DFT results

- zinc-blende GaP (space group F-43m), Pt on Ga's site, charge -2, spin 1/2, about Cs symmetry, nucleus: P with 4 Ga at 2.36 to 2.38 Å, 6.03 Å from the atom with the most spin: HSE atomic spin population (Voronoi partitioning) 0.014 electrons, local s-channel spin population (PAW-sphere projection) 0.002 electrons, Np↑ − Np↓ in the atom's PAW sphere 0.007 electrons
- 4H-carborundum (space group P63mc), Ru incorporated on the Si sublattice, 4H polytype, charge +1, spin 1/2, on the hexagonal site of Si, about C1 symmetry, nucleus: Ru with 4 C at 1.95 to 1.97 Å, part of the defect and with the most spin: r²SCAN on HSE06 geometries (remark: sensitive to the k-mesh) atomic spin population (Voronoi partitioning) 0.657 electrons
- zinc blende SiGe, Nb incorporated on the Si sublattice, an ordered alloy, charge -1, spin 1, about Td symmetry, nucleus: Si with 4 Ge at 2.40 Å, 6.79 Å from the atom with the most spin, mean of 12 alike, the lower in isotropic coupling's size of 2 such: HSE atomic spin population (Voronoi partitioning) 0.000 electrons
- rutile tin(IV) oxide, Co incorporated on the Sn sublattice, charge +1, spin 1, about C2v symmetry, nucleus: Sn with 6 O at 2.06 to 2.09 Å, 3.15 Å from the atom with the most spin, mean of 2 alike: r²SCAN on HSE06 geometries (remark: the ground state is unsure) atomic spin population (Voronoi partitioning) -0.004 electrons
- anatase titanium(IV) oxide (space group I41/amd), Cr incorporated on the Ti sublattice, charge -1, spin 3/2, about D2d symmetry, nucleus: Ti with 6 O at 1.90 to 2.01 Å, 3.01 Å from the atom with the most spin, mean of 4 alike: HSE atomic spin population (Voronoi partitioning) 0.007 electrons, local s-channel spin population (PAW-sphere projection) 0.001 electrons, d-orbital spin population in the atom's PAW sphere 0.007 electrons
- monoclinic ZrO2 (space group P21/c), Cl on O's site next to Ta on Zr's site, charge 0, spin 1, on the O site with 3 Zr at a mean 2.09 Å, about C1 symmetry, nucleus: Ta with 6 O at 2.10 to 2.22 Å and 1 Cl at 2.36 Å, part of the defect and with the most spin: HSE atomic spin population (Voronoi partitioning) 1.208 electrons, local s-channel spin population (PAW-sphere projection) 0.135 electrons, Np↑ − Np↓ in the atom's PAW sphere 0.002 electrons, d-orbital spin population in the atom's PAW sphere 1.154 electrons, f-orbital spin population in the atom's PAW sphere 0.001 electrons
- baddeleyite-type hafnium(IV) oxide, C incorporated on the O sublattice paired with Nb incorporated on the Hf sublattice, charge -2, spin 1/2, on the O site with 4 Hf at a mean 2.20 Å, about C1 symmetry, nucleus: Hf with 7 O at 2.05 to 2.27 Å, 3.43 Å from the atom with the most spin: HSE atomic spin population (Voronoi partitioning) 0.004 electrons, d-orbital spin population in the atom's PAW sphere 0.003 electrons
- germanium, interstitial vanadium atom, at the measured lattice, charge +1, spin 2, about Td symmetry, nucleus: Ge with 4 Ge at 2.45 Å, 4.71 Å from the atom with the most spin, mean of 12 alike: DD-PBE0 on HSE06 geometries (remark: a mean over unlike nuclei or directions) atomic spin population (Voronoi partitioning) 0.005 electrons
- hafnium zirconate (space group Pc), Al incorporated on the Hf sublattice paired with W incorporated on the Hf sublattice, polar orthorhombic phase, Hf and Zr in alternate (001) planes, charge -2, spin 3/2, about C1 symmetry, nucleus: O with 1 Zr at 2.11 Å, 1 W at 2.13 Å and 1 Hf at 2.14 Å, 2.13 Å from the atom with the most spin: r²SCAN on HSE06 geometries atomic spin population (Voronoi partitioning) 0.095 electrons
- elemental silicon, Bi substitutional paired with an interstitial N atom, charge +1, spin 1/2, about Cs symmetry, nucleus: Si with 3 Si at 2.34 Å and 1 Bi at 2.71 Å, 6.0 Å from the atom with the most spin: DD-PBE0 on HSE06 geometries (remark: sensitive to the k-mesh) atomic spin population (Voronoi partitioning) 0.163 electrons
- beta-trisilicon tetranitride (space group P63/m), antisite Si on the N sublattice paired with Ti incorporated on the Si sublattice, charge 0, spin 1/2, on the N site with 3 Si at a mean 1.73 Å, about Cs symmetry, nucleus: Si with 4 N at 1.71 to 1.75 Å, 3.62 Å from the atom with the most spin, mean of 2 alike: r²SCAN on HSE06 geometries atomic spin population (Voronoi partitioning) 0.002 electrons
- gallium mononitride, Mn incorporated on the Ga sublattice paired with P incorporated on the N sublattice, charge +1, spin 3/2, about Cs symmetry, nucleus: Mn with 3 N at 1.88 to 1.89 Å and 1 P at 2.21 Å, part of the defect and with the most spin: PBEsol on HSE06 geometries atomic spin population (Voronoi partitioning) 2.684 electrons